Compound; Space group; System; Theory; Remark; Density of states within about 0.2 eV of the Fermi level [states/eV per atom]
monoclinic AlAg₂; Cm, monoclinic; (0 1 0) surface plane, 8.7 Å film; HISS; doubtful; 0.252